Within GGA-PBE, SnWO5 (space group Pmn21) is found to have a formation energy from the elements of -1.78 eV per atom.
Within r²SCAN, NbPb3PO8 (space group R3m, rhombohedral) (remark: doubtful: it includes the strain energy of another functional's geometry) is found to have a formation energy from the elements of -2.05 eV per atom.